Computed values

At the optB88-vdW level, a neutral missing zirconium atom in Ge₃Pd₃SiZr (Pm) (32-atom cell, from the pure elements) (remark: doubtful: it includes the strain energy of another functional's geometry) shows an E_form of 1.47 eV.
At the r2SCAN meta-GGA level, substitutional antimony on the bismuth site (site 1 of 2) in Bi₂GeMnS₆ (R3) (1 in 6) (remark: not the ground state) shows an average of the 6 shortest interatomic distances from the doping site of 2.765 Å.
At the HISS level, AsPSr₂Zn (100) (Cmc2₁) (8.4 Å film) shows a calculated band gap of 1.39 eV.
At the HSE06 hybrid DFT level, Cs4N6BrCl (Cmmm) shows an avg. distance from Cl to its 18 NNs of 4.095 Å.
According to r2SCAN meta-GGA, cadmium metaniobate (CdNb₂O₆) (P3̄1m) has an a-axis lattice constant of 5.275 Å, a cell parameter along the c axis of 4.764 Å, a density of 5.701 g/cm3, an average distance from each atom to its closest neighbor of 2.027 Å and an avg. distance from Cd to its 6 NNs of 2.337 Å. Experiment gives CdNb2O6 (Pbcn) a density of 5.93 g/cm³ (single crystal, 290 K).
At the rSCAN level, B₂Ba₂MgS₆ (100) (C2/m) (5.0 Å film) shows a calculated direct gap E_g,dir of 2.572 eV.
According to HISS+SOC, Ta3Ti2VC6 (P-1) has a N(E) within ~0.4 eV of E_F of 0.266 states/eV per atom.
According to DFT-LDA, Sn substituting for Si in VSi2 (I4/mmm) (1 in 18) (remark: doubtful: it includes the strain energy of another functional's geometry) has a substitution energy E_sub of 2.00 eV.
At the HSE06 hybrid DFT level, a neutral Ge vacancy (next to 6 Fe and 3 Mn) in MnFeGe (P-62m) (27-atom cell, from the pure elements) (remark: doubtful: it includes the strain energy of another functional's geometry) shows an E_form of -0.38 eV.
At the HSE06 hybrid DFT level, RbScTe₂ (R3̄m) shows an a-axis lattice constant of 4.323 Å, a cell parameter along the c axis of 25.34 Å, a density of 4.684 g/cm3, an average distance from each atom to its closest neighbor of 3.128 Å and a minimum nearest-neighbour distance of 2.963 Å.
At the TM level, Zn substituting for Au (site 1 of 3) in ScAu3O6 (P-1) (1 in 9) shows a calculated maximum gap around the Fermi energy of 1.066 eV and a calculated gap between the highest occupied and lowest unoccupied levels of 0.000 eV.
At the MS-B86bl level, Ta2W3CrN6 (C2/m) shows a N(E) within ~0.4 eV of E_F of 0.385 states/eV per atom.
According to HSE06 hybrid DFT, Co₂Fe₃Ni (110) (P4mm) (5.2 Å film) (remark: doubtful: it includes the strain energy of another functional's geometry) has a surface energy per unit area of 1.74 J/m2.
At the optB86b-vdW level, substitutional titanium on the zirconium site in Al₅Ni₂Zr (I4/mmm) (1 in 5) (remark: doubtful: it includes the strain energy of another functional's geometry) shows a substitution energy E_sub of 0.51 eV.
According to DFT-LDA, substitutional bromine on the sulfur site (site 1 of 3) in Ga₂In₂S₃Te (P3m1) (1 in 12) has a calculated gap between the highest occupied and lowest unoccupied levels of 0.000 eV.
At the r2SCAN meta-GGA level, MoRuV (100) (P4/nmm) (7.5 Å film) shows an electron work function of 3.85 eV.